{"formula": "reaction vtms* → Si(CH3)2(CHCH2)* + CH3* on Al/Cu-terminated θ-CuAl2(101)", "case": "vtms: vinyltrimethylsilane, SiC5H12", "xc": "rev-vdW-DF2", "silicon-carbon distance in the activated complex (bond being broken) [angstrom]": 2.48, "magnitude of the TS imaginary frequency with the slab atoms held fixed [cm-1]": 243, "total net Bader charge of the adsorbed species in the TS geometry [e]": -1.12, "ΔZPE‡ (forward) [eV]": -0.05}
{"formula": "Bi3SbTe6", "sg": "R-3m", "case": "interstitial Mo, an ordered alloy", "xc": "DD-RSH-CAM", "remark": "a lower state may be missing; spin-orbit coupling matters here, and is left out; less sure for a partly filled d or f shell; this method missed its lab check", "triple donor level (+3/+2) above Ev [eV]": 0.40, "triple donor level (+3/+2) below Ec [eV]": 0.17, "transition level (+2/0) above Ev [eV]": 0.54, "transition level (+2/0) below Ec [eV]": 0.02}